Mn substituting for Al at the coincidence interface of RuAl(110) with Ta-terminated WC-type TaN(0001) (one solute atom per 1.51 nm², matched at 6:10 surface cells, rotated by 24.7°, TaN strained by 1.6% and -0.5%) was studied in RPBE (remark: not checked against measurements; an idealized interface, with no sites tried inside the TaN), where its segregation energy from a substitutional site in bulk RuAl (negative if bound) (most stable site) equals -0.07 eV. substitutional Mn on the Al sublattice at the Σ7 (321)/[-111] STGB in CsCl-type RuAl (one segregated atom for every 1.00 nm² of boundary) was studied in PBEsol (remark: not checked against measurements), where its segregation energy from a substitutional site in bulk RuAl (negative if bound) (most stable site) equals 0.00 eV.